Crystal	Symmetry	Method	Result
BaHf(BO3)2	R-3	DFT-HSE06	phonon thermal conductivity κph at room temperature in the best heat-conducting direction, calculated with HSE06 3.34 W m-1 K-1
Cd₂SnGeP₄	#82	PBEsol, with HSE06's band energies	product of the electron mobility and the 3/2 power of the relative DOS effective mass 130 cm² V⁻¹ s⁻¹; μe ∥ c in a uniaxial crystal 4300 cm² V⁻¹ s⁻¹